## the reaction N2H4* → NH2NH* + H* on Mo(110) precovered with 2.9 (CH3)3CN per nm², 1.75 nm² cell
harmonic transition-state theory on rev-vdW-DF2 results
remark: this method missed its lab check on clean surfaces' barriers; any barrier to entering the layer is left out
log10 of the reactive sticking coefficient at 300 °C, neglecting site blocking by the layer: 0.0

## surface reaction MoO2Br2_ad → MoOBr2_ad + O_ad on Si-terminated MoSi2(112) (tetragonal phase) in the presence of 6.5 coadsorbed Br per nm², slab cell with a surface area of 1.24 nm²
harmonic transition-state theory on RPBE//rev-vdW-DF2 results
remark: the layer has a lower arrangement that the search missed; the saddle has no imaginary mode on a rigid slab; the surface itself rearranges; may be too fast, as any rise to the separated fragments isn't counted
log10 of the reactive sticking coefficient at 300 °C, neglecting site blocking by the layer: -23.3

## step H2O2* → OOH* + H* on hfac-precovered Ir(111) (1.9 hfac/nm²), 1.61 nm² cell, hfac: hexafluoroacetylacetonate
harmonic transition-state theory on r2SCAN+rVV10//rev-vdW-DF2 results
remark: the same calculation in rev-vdW-DF2 missed its lab check on clean surfaces' barriers; the barrier may be far too high, as the path may not begin at the reactant's lowest pose; any barrier to entering the layer is left out; only an estimate, as no saddle converged; may be too fast, as any rise to the separated fragments isn't counted; a reactant or product has no intact minimum; further bonds break past the saddle
log10 of the reactive sticking coefficient at 300 °C, neglecting site blocking by the layer: -0.1

## breakup of surface-bound HCOOH into adsorbed HCO and OH fragments on the (0001) face of ruthenium already carrying 2.9 CH2CHCH2 per square nanometer, slab cell with a surface area of 1.02 nm²
harmonic transition-state theory on r2SCAN+rVV10//rev-vdW-DF2 results
remark: the same calculation in rev-vdW-DF2 missed its lab check on clean surfaces' barriers; any barrier to entering the layer is left out
log10 of the reactive sticking coefficient at 300 °C, neglecting site blocking by the layer: 0.0